Si substituting for Ni at the coincidence interface of Si-terminated NiSi2(111) with N-terminated TiN(111), one antisite in an interface area of 0.88 nm², surface-cell ratio 7:12, relative rotation 10.9°, mismatch accommodated in TiN (-2.8%, -2.8%)
functional: DFT-r2SCAN
remark: not checked against measurements; an idealized interface, with no sites tried inside the TiN; the conductor would break within itself first; the fracture surfaces are metastable
free-surface segregation energy of an antisite atom from a substitutional site in bulk NiSi2 to the NiSi2 fracture surface (negative if bound): -3.22 eV